[r²SCAN+D3(BJ)-ATM] SrAc2S2H4 in I4/mmm (remark: without LO-TO splitting): ω_max(Γ) = 1057 1/cm
[PET-MAD-S 1.6 (machine-learned potential)] Sr2Cd4AlInSi2 in C2: volume per atom = 23.9 A^3/atom
[MACE-MPA-0 (machine-learned potential)] tetragonal Na₃VO₈ in I-42m, no. 121: volume per atom = 12.8 A^3/atom
[BLYP] cubic Li₆PO₅F in F-43m, no. 216 (remark: doubtful: it includes the strain energy of another functional's geometry): formation energy from the elements = -2.42 eV atom⁻¹